BiCaClS2(100) surface (C2/m), 6.6 Å thick film / HSE06 / calculated lowest direct band-gap energy E_dir 2.223 eV
AgBS2(001) surface (C2/c), 9.2 Å thick film / BEEF-vdW / calculated lowest direct band-gap energy E_dir 1.965 eV
CuLaMgP2 (P3m1) / GW (G₀W₀@r2SCAN) / calculated lowest direct band-gap energy E_dir 1.758 eV
BrClO2Sc2 (Pmm2), freestanding sheet, 2-layer / GW (G₀W₀@r2SCAN) / calculated lowest direct band-gap energy E_dir 6.763 eV
HgBr2 (P-3m1), sheet, 3 layers / HSE06+D3 / calculated lowest direct band-gap energy E_dir 2.850 eV [observed: bulk HgBr2 (Cmc21): band gap 3.5 eV (end member of Hg(Br,I)2 series)]
Bi2F8Zn (C2/m) / PBEsol / calculated lowest direct band-gap energy E_dir 4.604 eV
As2Ge (Pbam), freestanding sheet, 2-layer / HSE06+D3(BJ) / calculated lowest direct band-gap energy E_dir 1.410 eV / hole eff. mass (directional harmonic avg.) 0.754 m₀ [observed: bulk As2Ge (orthorhombic As2Ge type, Pbam): band gap 1.06 eV]
MgCd3S2Se2 (R3m), (11-20) surface, 8.4 Å film / PBEsol / calculated lowest direct band-gap energy E_dir 1.762 eV
Cl6PtTl2 (Fm-3m) / PBEsol / calculated lowest direct band-gap energy E_dir 1.517 eV
Au2Ca2PSb(11-20) surface (P3m1), 4.4 Å thick film / HSE06 / calculated lowest direct band-gap energy E_dir 1.145 eV
ordered Cd0.4Zn0.6Se(11-20) surface (R3m), 8.2 Å thick film / SOGGA / calculated lowest direct band-gap energy E_dir 1.587 eV
Be3O4Zn(100) surface (I-42m), 10.0 Å thick film / HISS / calculated lowest direct band-gap energy E_dir 2.639 eV
CaPS3 (R-3), freestanding sheet, 4-layer / r2SCAN+D4 / calculated lowest direct band-gap energy E_dir 3.162 eV
ordered In0.5Al0.5Se (Cc) / HISS / calculated lowest direct band-gap energy E_dir 1.357 eV / hole eff. mass (directional harmonic avg.) 0.497 m₀
monoclinic MoO4Zn(110) surface, 3.6 Å thick film / HSE06 / calculated lowest direct band-gap energy E_dir 4.908 eV [observed: bulk MoO4Zn (wolframite, P2/c): band gap 3.22 eV]
BiI2O2Y (P4mm), freestanding sheet, number of layers: 1 / HSEsol / calculated lowest direct band-gap energy E_dir 3.218 eV